Computed values

compound  space group  case  functional  remark  result
BaSrNbTiO6  P4mm  1:1 superlattice  GGA-PBEsol  -  D(E) averaged from about 0.4 eV below to about 0.4 eV above EF 0.197 states/eV per atom
VCoCuAl  P4mm  -  r2SCAN meta-GGA  -  D(E) averaged from about 0.4 eV below to about 0.4 eV above EF 0.619 states/eV per atom; spin polarization around the Fermi energy 18.73 %; maximum atom-resolved spin moment 0.867 Bohr magnetons
Sb3AlP4  Pmm2  -  TPSS  -  D(E) averaged from about 0.4 eV below to about 0.4 eV above EF 0.202 states/eV per atom
WN  P63/mmc  -  GGA-PBEsol  -  D(E) averaged from about 0.4 eV below to about 0.4 eV above EF 0.330 states/eV per atom
ordered Mo0.5W0.5B2  P-3m1  4:4 superlattice  WC  -  D(E) averaged from about 0.4 eV below to about 0.4 eV above EF 0.289 states/eV per atom
Fe4PdPtNi2  P4/mmm  2:2 superlattice  GGA-PBEsol  -  D(E) averaged from about 0.4 eV below to about 0.4 eV above EF 0.763 states/eV per atom; spin polarization around the Fermi energy -36.70 %; maximum atom-resolved spin moment 2.792 Bohr magnetons
Sr2ScReO6  Fm-3m  -  r2SCAN meta-GGA  -  D(E) averaged from about 0.4 eV below to about 0.4 eV above EF 0.252 states/eV per atom
TaNb5C3N3  P-62m  2:2 superlattice  r2SCAN meta-GGA  -  D(E) averaged from about 0.4 eV below to about 0.4 eV above EF 0.369 states/eV per atom
WGeSi  Cmmm  -  rSCAN  -  D(E) averaged from about 0.4 eV below to about 0.4 eV above EF 0.161 states/eV per atom
CdMnO2  P3m1  -  rSCAN  not the ground state  D(E) averaged from about 0.4 eV below to about 0.4 eV above EF 0.120 states/eV per atom; spin polarization around the Fermi energy 61.37 %; maximum atom-resolved spin moment 4.353 Bohr magnetons
Au  -  -  DFT-LDA  doubtful  D(E) averaged from about 0.4 eV below to about 0.4 eV above EF 0.285 states/eV per atom
Zr2CN  P-6m2  -  r2SCAN meta-GGA  -  D(E) averaged from about 0.4 eV below to about 0.4 eV above EF 0.240 states/eV per atom
CsKNa2Au4  Pmmm  1 + 1 superlattice  r2SCAN meta-GGA  -  D(E) averaged from about 0.4 eV below to about 0.4 eV above EF 0.112 states/eV per atom
AuSb4  Ccce  -  r2SCAN+rVV10  doubtful  D(E) averaged from about 0.4 eV below to about 0.4 eV above EF 0.448 states/eV per atom
PtPdTe4  P2/m  -  PBE+D3(BJ)  -  D(E) averaged from about 0.4 eV below to about 0.4 eV above EF 0.436 states/eV per atom
HfTiSi2  Cmmm  -  optB86b-vdW  -  D(E) averaged from about 0.4 eV below to about 0.4 eV above EF 0.572 states/eV per atom
Hf3Zr3AlSn  R3  1:1 superlattice  rev-vdW-DF2  -  D(E) averaged from about 0.4 eV below to about 0.4 eV above EF 1.152 states/eV per atom
Pb2CSn  P3m1  -  GGA-PBEsol  -  D(E) averaged from about 0.4 eV below to about 0.4 eV above EF 0.494 states/eV per atom
hcp Hf  P63/mmc  -  SCAN  -  D(E) averaged from about 0.4 eV below to about 0.4 eV above EF 0.797 states/eV per atom
Pb4GeCSn2  P-4m2  3:3 superlattice  DFT-LDA  -  D(E) averaged from about 0.4 eV below to about 0.4 eV above EF 0.291 states/eV per atom
Al3Au  I4/mmm  -  r2SCAN meta-GGA  -  D(E) averaged from about 0.4 eV below to about 0.4 eV above EF 0.326 states/eV per atom
HfMoCN  P3m1  1 + 1 superlattice  GGA-PBE  -  D(E) averaged from about 0.4 eV below to about 0.4 eV above EF 0.673 states/eV per atom; G_Hill 115.5 GPa; VRH Young's modulus 299.8 GPa; highest Γ-point phonon frequency of the simulation cell 597.2 cm⁻¹; polycrystalline Poisson's ratio ν (Hill average) 0.298; longitudinal sound speed in the polycrystalline material 6.093 km s⁻¹
PdPtGeSi  Pm  1:1 superlattice  PW91  -  D(E) averaged from about 0.4 eV below to about 0.4 eV above EF 0.270 states/eV per atom
KTlOSe  Pmm2  -  PBE+D3  -  D(E) averaged from about 0.4 eV below to about 0.4 eV above EF 0.272 states/eV per atom